DFT results

amorphous indium gallium zinc oxide with an atomic ratio of In:Ga:Zn = 4:2:3, O atom (bonded to 2 In and 1 Zn at 1.90 to 2.19 Å), defect-free, quenched sample 3; r2SCAN (remark: such values missed their lab check; a learned potential made the glass); ¹⁷O C_Q: 3.96 MHz; asymmetry parameter of the nuclear quadrupole interaction: 0.13
amorphous InGaZnO4, O atom (bonded to 1 In and 3 Zn; 3.26 Å from the defect) at interstitial H (charge -1; as H on metal; nearest metals In at 1.9 Å, Ga at 2.0 Å, Zn at 2.6 Å, Ga at 3.1 Å and Zn at 3.4 Å); HSE06 on r2SCAN geometries (remark: such values missed their lab check; a learned potential made the glass; usually not the lowest form at this charge); ¹⁷O C_Q: 1.30 MHz
indium gallium oxide (amorphous, 1 In per 5 Ga), O atom (bonded to 1 In and 3 Ga; 3.97 Å from the defect) at an O vacancy holding one H (charge -1; as H on metal; the missing O was bonded to 3 Ga; nearest metals Ga at 1.9 Å, Ga at 2.0 Å, Ga at 2.6 Å, Ga at 3.2 Å and Ga at 3.4 Å); LAK on r2SCAN geometries (remark: such values missed their lab check; a learned potential made the glass; metals trap two of the electrons, and in HSE06 such forms are almost never as stable as charge +1); ¹⁷O C_Q: 1.49 MHz
amorphous In-Ga-Zn oxide (In:Ga:Zn = 1:3:2), O atom (neighbours Zn at 1.93 Å (which has 4 O), Ga at 2.03 Å (5 O), In at 2.16 Å (6 O); 3.89 Å from the defect) at an O vacancy holding one H (charge -1; as H on metal; the missing O was bonded to 1 In, 1 Ga and 1 Zn; nearest metals Zn at 1.8 Å, In at 2.3 Å, Ga at 2.8 Å, Zn at 3.2 Å and Ga at 3.5 Å); r2SCAN (remark: such values missed their lab check; a learned potential made the glass; metals trap two of the electrons, and in HSE06 such forms are almost never as stable as charge +1; includes a lasting rearrangement of the glass; the sign means little, as η is near 1); ¹⁷O C_Q: 4.24 MHz; asymmetry parameter of the nuclear quadrupole interaction: 0.93